Calculated properties

Calculations on the recoil ejection of H from the surface of Si0.5Ge0.5(100)-(2×1), with one H on each dimer atom (kick 25° from the outward normal at a random open azimuth to the H atom, which has 1 H-Ge bond to the surface and is outermost, 1.22 nm² cell at 0 K, one trajectory after a recoil of 3.461 eV) with r2SCAN molecular dynamics yield a ΔE<sub>pot</sub> at 2.61 fs of 1.18 eV, a ΔE<sub>pot</sub> at 5.59 fs of 2.36 eV and a ΔE<sub>pot</sub> at 11.47 fs of 2.91 eV.

With r2SCAN+rVV10, we obtain for the band of the C-C stretch of CH bonded to two C and Hf (mixed with the bend of CH bonded to two C and Hf; 2 modes per cell) at the reacting site after the step O-H* + HfCp(NMe2)3 → O-Hf(C5H5)(NMe2)2* + HNMe2 on α-cristobalite SiO2(101) with 4.9 single silanols per nm² (1.6 nm² cell) (remark: such values missed their lab check in r2SCAN+rVV10; the product may have lower forms) an intensity-weighted band center in the harmonic approximation of 1394 cm-1 and a ν̃_harm with H replaced by ²H of 1365 cm-1.

Calculations on a single Bi adatom at a densely packed step edge of Pt(100) with RPBE (remark: the same calculation in r2SCAN+rVV10 missed its lab check on barriers) yield a hop barrier on the terrace at the top of the step of 0.937 eV, a step-edge diffusion barrier (hopping along the step's foot) of 0.467 eV, a hopping barrier for interlayer transport down the step, measured from the upper-edge site of 1.006 eV, a step-edge (Ehrlich–Schwoebel) barrier for interlayer hopping, descent saddle minus terrace saddle of 0.151 eV, a step-down diffusion barrier via atomic exchange, relative to the upper-edge site of 1.242 eV and an additional step-edge barrier for exchange descent, taken as descent saddle energy minus terrace saddle energy of 0.388 eV.

With r2SCAN ΔSCF on r2SCAN+rVV10 geometries, we obtain for a surface Zn atom (bonded to 3 O, and to O of the adsorbate; 0.8 Å below the adsorbate-free surface's top heavy atom) beside the adsorbed product of the step O-Sn(OMe)3* + H2O → O-Sn(OH)(OMe)2* + MeOH (earlier: Sn(OMe)4 monomer binds at O-H and loses OMe as MeOH) on amorphous InGaZnO4 with 6.9 OH per nm² (coverage 0.86 per nm²) (remark: its lab check passed, but had no case like this; one small patch, and a learned potential made the glass; the surface is metastable, as it has a lower form; the product may have lower forms) a ΔE<sub>B</sub>(Zn 2p3/2) relative to the substrate line of 0.55 eV, an initial-state contribution to the substrate-referenced zinc 2p3/2 binding-energy shift of 0.32 eV and a final-state contribution to the Zn 2p3/2 core-level shift relative to the substrate peak of 0.23 eV.